Calculated properties

Calculations on the etch step *RuOF2 + *F → RuOF3(g) (the Ru is an adatom, and takes F from the terrace) on Ru(0001) + 4.0 F nm⁻² (terrace) (surface area of 1.01 nm² per cell) with rev-vdW-DF2//r²SCAN+rVV10 (remark: not checked against measurements) yield a reaction energy to the adsorbed product in its most stable configuration found of 0.25 eV.

Calculations on the dissociation of adsorbed SiClCH3 into adsorbed CH3 and SiCl on the Si-terminated C54 TiSi2(111) surface with rev-vdW-DF2 (remark: not checked against measurements) yield a ΔE_rxn (species adsorbed separately) of 0.40 eV.